With PET-OMAD-S (machine-learned potential), we obtain for hexagonal hafnium molybdenum nitride HfMoN2 in P-6m2 an incompressibility of 289 GPa. With DFT-PBE, we obtain for a neutral N vacancy (next to 6 Ti) in HfTi2N3 in P-3m1 (24-atom cell, from the pure elements) (remark: doubtful: it includes the strain energy of another functional's geometry) an E_f of 2.63 eV. With HSE06@PBE, we obtain for rhombohedral Rb2PtCl3Br3 in R3m a calculated E_gap of 2.71 eV. Calculations on the neutral gallium vacancy (V_Ga) (site 4 of 5) in monoclinic ordered Ga0.875Al0.125As in Cm (pure-element reservoirs, 32-atom supercell) with MACE-MPA-0 (machine-learned potential) yield an E_f of 2.48 eV. With r2SCAN+D3(BJ), we obtain for a neutral Sc-on-Al antisite in Sc3AlO6 in R3 (40-atom cell, from the pure elements) (remark: doubtful: it includes the strain energy of another functional's geometry) an E_f of -1.32 eV. With DFT-PBEsol, we obtain for tetragonal ordered Zn0.5Hg0.5Te in P-4m2 an incompressibility of 46 GPa. With r2SCAN+rVV10, we obtain for the (11-20) surface of GePb3C3Sn in P3m1 (5.9 Å film) a work function Φ of 4.29 eV. Calculations on a (11-20) slab of trigonal Cd3SSeTe in P3m1 (film thickness 4.3 Å) with DFT-PBE yield a calculated lowest direct band-gap energy E_dir of 2.024 eV.